First-principles data

w-aluminium nitride, substitutional Mg impurity at the Al site adjacent to a substitutional B impurity at the Al site, charge +1, Cs symmetry, atom: the defect's B, with 3 N as neighbours | DFT-r2SCAN | ωE (stiffest axis, all other atoms clamped): 888 cm⁻¹ | Einstein-oscillator wavenumber ν̃_E for one atom vibrating along its second-stiffest axis in an otherwise rigid lattice: 790 cm⁻¹ | Einstein wavenumber along the softest principal axis (all other atoms fixed): 650 cm⁻¹
H abstraction from CH₃CH₂OH* to give CH₂CH₂OH* and H* on Mo(110) bearing 1.7 PhEt per nm², 1.75 nm² cell, PhEt: ethylbenzene | optB88-vdW//rev-vdW-DF2 (remark: not checked against measurements; the search may have missed a lower arrangement of the layer) | ΔrE for separately adsorbed species: -0.39 eV
gaseous WO2, name: tungsten dioxide | ωB97M-V//ωB97X-D3(BJ) (remark: spin-contaminated) | electron affinity E(optimized neutral) − E(optimized anion): 2.18 eV
α-PdCl₂(110), top Pd atom (originally bonded to 4 Cl) carrying 2 CH3CN, periodic surface cell, 1.55 nm² in area | r²SCAN+rVV10 (remark: a state may be metastable) | Bader charge of the Pd atom: 0.89 e | total Bader charge of the ligands: 0.23 e | outward movement of the Pd atom: 1.53 Å | bond length from the Pd atom to its nearest bonded surface atom: 2.30 Å | number of unbroken bonds between the Pd atom and the surface: 2
pristine Ni(111), N atom (in H3N2; bonded to 2 H and N, and to Ni of the surface) of the adsorbed product of the step N2H4 → NHNH2* + H* (N2H4 dissociates at a bond to H), adsorbate coverage of 1.20 per nm² | PBEsol ΔSCF on r²SCAN+rVV10 geometries (remark: not checked against measurements; the product may have lower forms) | EB(N 1s) + Φ(adsorbate-free surface) − EB(N 1s, N bonded to 2 H and N in N₂H₄ gas): -0.33 eV
reaction TiCpCl3* → Ti(cyclo[CCHCHCHCH])Cl3* + H* on Al-terminated γ-TiAl(110) precovered with 3.7 CH3CH(CH2)CH3 per nm², slab area 1.37 × 10⁻¹⁴ cm² per cell | RPBE//rev-vdW-DF2 (remark: the surface itself rearranges; may include the slab's own magnetism; the layer rearranges into a higher form than its reference, and a lower one may exist; may include a further rebuilding of the surface) | energy of the activated complex relative to the reactant in the gas phase: 4.19 eV
monoclinic zirconium oxide, substitutional Si impurity at the Zr site adjacent to a substitutional Ca impurity at the Zr site, charge -2, C1 symmetry, local vibrational mode: the 2nd highest of 3 | DFT-r2SCAN | fraction of the mode's kinetic energy on one O atom 1.66 Å from the defect Si atom: 0.46 | fraction of the mode's kinetic energy localized on the defect's Si atom: 0.25 | fraction of the mode's kinetic energy on one O atom 1.67 Å from the defect Si atom: 0.20
fluorinated (111) surface of cubic bixbyite In₂O₃, 3.4 F atoms/nm², ligand transfer F* + Zn(CH3)2 → CH3* + ZnF(CH3), which hands CH3 to a top In atom (originally bonded to 3 O and 3 F), periodic surface cell, 1.78 nm² in area | RPBE//r²SCAN+rVV10 (remark: r2SCAN+rVV10 missed its lab check on barriers; a higher saddle may lie on the way; the barrier may be largely the molecule's release from another site; the reagent may bind far more strongly at the surface's O) | activation barrier relative to the adsorbed state: 0.94 eV | overall activation energy with desorption included, taken as the largest climb from any state to a later one: 1.34 eV